Calculated properties

crystal; space group; theory; result; experiment
HTaO3; R-3c; r2SCAN meta-GGA; calculated VBM–CBM gap 2.9 eV; HTaO3 (phase not stated): optical gap = 4.7 eV (powder, described as N-doped, UV-vis diffuse reflectance)
NbNiSi; F-43m; GGA-PBE; V/N 15 A^3/atom; -